DFT results

## amorphous InGaZnO4, O atom (of a hydroxyl; neighbours Ga at 2.01 Å (which has 5 O), In at 2.18 Å (4 O); H at 0.986 Å; 0.99 Å from the defect) at interstitial H (charge -1; as a hydroxyl; nearest metals Zn at 2.3 Å, Ga at 2.3 Å, In at 2.6 Å, Ga at 2.7 Å and Ga at 3.2 Å)
LAK on r2SCAN geometries results
remark: such values missed their lab check; a learned potential made the glass; it may ionize in a larger cell; metals trap two of the electrons, and in HSE06 such forms are almost never as stable as charge +1; includes a lasting rearrangement of the glass
oxygen-17 quadrupolar coupling C_Q: 6.31 MHz
ηQ: 0.56